Al5CuRu4 (P-6m2, no. 187) was studied in DFT (PBE), where its density of states within about 0.2 eV of the Fermi energy equals 0.493 states/eV per atom.
Within PW91, PtNi (Pm-3m, no. 221) is found to have a density of states within about 0.2 eV of the Fermi energy of 1.716 states/eV per atom and a ⟨vF⟩ of 3.162 10⁵ m/s.
Within BLYP, MoTaN2 (P-3m1, no. 164) (+1.6% biaxial strain in (10-10), no Poisson relaxation) is found to have a density of states within about 0.2 eV of the Fermi energy of 0.457 states/eV per atom, a ⟨vF⟩ of 5.427 10⁵ m/s, an E(ε) − E(0) of 12.54 meV/atom and an average of the two in-plane principal stresses (tension taken as positive) of 11.19 GPa.
Within DFT (PBE), Ni3Cr (R-3m, no. 166) (-1.2% biaxial strain parallel to (0001)) is found to have a density of states within about 0.2 eV of the Fermi energy of 1.469 states/eV per atom, a ⟨vF⟩ of 2.521 10⁵ m/s, a DOS spin polarization near EF of -29.09 %, a maximum local spin moment of 0.435 Bohr magnetons, an E(ε) − E(0) of 5.015 meV/atom and an average of the two in-plane principal stresses (tension taken as positive) of -5.831 GPa.
HgPbS2 (Amm2, no. 38) was studied in r²SCAN+rVV10, where its density of states within about 0.2 eV of the Fermi energy equals 0.279 states/eV per atom and its ⟨vF⟩ equals 3.784 10⁵ m/s.
Within r2SCAN meta-GGA, InCuAg2Au (R3m, no. 160) is found to have a density of states within about 0.2 eV of the Fermi energy of 0.281 states/eV per atom.
Within LDA (VWN), manganese telluride (P63/mmc, no. 194) (remark: doubtful) is found to have a density of states within about 0.2 eV of the Fermi energy of 0.509 states/eV per atom.
Within DFT (PBEsol), Ni3Pt3Mn2 (P4mm, no. 99) is found to have a density of states within about 0.2 eV of the Fermi energy of 1.002 states/eV per atom, a DOS spin polarization near EF of 17.56 % and a maximum local spin moment of 3.417 Bohr magnetons.
Within r2SCAN meta-GGA, Co2Ni2PbGe (P3m1) (at 10 GPa) is found to have a density of states within about 0.2 eV of the Fermi energy of 0.751 states/eV per atom.
Pd2Pt2Co3Mn (Pmmm, no. 47) was studied in AM05, where its density of states within about 0.2 eV of the Fermi energy equals 1.537 states/eV per atom, its DOS spin polarization near EF equals -26.83 % and its maximum local spin moment equals 2.760 Bohr magnetons.
Within r2SCAN meta-GGA, ReMoS4 (Pm, no. 6) (-0.5% uniaxial deformation along [100]) is found to have a density of states within about 0.2 eV of the Fermi energy of 0.494 states/eV per atom.
Within DFT (PBEsol), dimanganese antimonide (P4/nmm, no. 129) (ferromagnetic configuration) is found to have a density of states within about 0.2 eV of the Fermi energy of 0.948 states/eV per atom, a DOS spin polarization near EF of -5.97 % and a maximum local spin moment of 2.858 Bohr magnetons. Experimentally, Mn2Sb (P4/nmm) has an ordered moment of 3.9 μB (for Mn, site II, neutron diffraction).